Calculated properties

K2ZnSiTe4 in I-42m, tetragonal | HSE06 | volume: 32.5 Å³ per atom
CuPt-type In0.5Al0.5P | SevenNet-0 (machine-learned potential) | volume: 23.5 Å³ per atom
AuLiCuPSe4 in I-4, tetragonal, +0.5% uniaxial strain along [001] | SCAN0 | volume: 21.7 Å³ per atom
ordered In0.5Ga0.5S in R3m, rhombohedral | rev-vdW-DF2 | volume: 24.2 Å³ per atom
Cr2SiMoC4 in P3m1, trigonal | PET-OMat-S (machine-learned potential) | volume: 11.3 Å³ per atom
AgCu2PS4 in Pmn21, +1.6% biaxial strain in the (001) plane | PET-OMat-S (machine-learned potential) | volume: 19.2 Å³ per atom
ordered Hf0.5Zr0.5Mo in P4/mmm, tetragonal | WC | volume: 17.9 Å³ per atom
Li2InGaTe4 in I-4, tetragonal | PET-OMat-S (machine-learned potential) | volume: 32.5 Å³ per atom